Simulation summary

Crystal; Space group; Theory; Hole mass (harmonic mean over directions) [m_e]
rhombohedral ZnCaO2; R3m; r2SCAN; 1.469
CdBeSSe; R3m; PBEsol; 0.330